Computed values

r2SCAN with spin-orbit coupling predicts that In₂Se₂S (space group R3m, #160) has a share of Rashba's pattern in the conduction edge's spins in r2SCAN of 100 %, a share of the conduction edge's spins on one axis in r2SCAN of 50 %, an overall share of the conduction edge's spins on one axis in r2SCAN of 50 % and a valley splitting of the valence edge in r2SCAN of 0.000 meV.